Calculated properties

r2SCAN-D4/SMD//B3LYP-D4 predicts that the aqueous cleavage of the Al-O bond of Al(OH)2(H2O)-OAl(OH)2(H2O) (a cluster model of Al2O3) by HO2⁻ (keeping its O-O bond) (3 further explicit waters, etchant at 1 mol/L, a path on which the metal first binds the new group) (remark: this method missed its lab check; includes the metal's uptake of water; the metal may hold too few waters; forms with a further bridge, which can be much lower, were left out) has a ΔG(TS4) vs. separated reactants (Al–O cleavage, 25 °C) of -24.9 kJ/mol and a ΔG of the product complex vs. separated reactants (25 °C) of -48.3 kJ/mol.
PBE0-D3(BJ)/SMD//B3LYP-D4 predicts that hydrolytic cleavage of the silicon–oxygen bond of the SiO₂ model compound Si(OSiH₃)(OH)₂-OSiH₃ by H2O in an aqueous medium (4 further explicit waters, in pure water, associative path) (remark: this method missed its lab check) has a ΔG(TS4) vs. separated reactants (Si–O cleavage, 25 °C) of 74.2 kJ/mol and a ΔG of the product complex vs. separated reactants (25 °C) of 25.6 kJ/mol.